DFT results

PET-OMat-S (machine-learned potential) gives Gd2 Ge1 Si1 (Amm2) (-1.6% biaxial strain in the (001) plane) a volume of 23 Å^3/atom.